[DFT-PBEsol] Pt3ZnMgSi (R3m): density = 12.52 g/cm³, mean distance to the nearest neighbour = 2.531 Å, mean distance from Mg to its 16 nearest neighbours = 3.034 Å, mean distance from Zn to its 16 nearest neighbours = 3.033 Å
[DFT-r2SCAN] Ga8RhIr5La4Mg2 (I-42m): density = 9.422 g/cm³, mean distance to the nearest neighbour = 2.690 Å, lattice constant a = 5.938 Å, lattice constant c = 22.25 Å, mean distance from Ir to its 5 nearest neighbours = 2.574 Å, mean distance from Rh to its 5 nearest neighbours = 2.709 Å
[DFT-r2SCAN] V5TiS6 (P-31m): density = 5.062 g/cm³, mean distance to the nearest neighbour = 2.389 Å, lattice constant a = 5.540 Å, lattice constant c = 6.109 Å, mean distance from Ti to its 6 nearest neighbours = 2.419 Å, mean distance from V to its 6 nearest neighbours = 2.392 Å
[DFT-r2SCAN] CdZn2CuTiMg2Si2 (Amm2): density = 5.211 g/cm³, mean distance to the nearest neighbour = 2.576 Å, lattice constant a = 3.957 Å, lattice constant b = 10.86 Å, lattice constant c = 6.814 Å, mean distance from Mg to its 15 nearest neighbours = 3.072 Å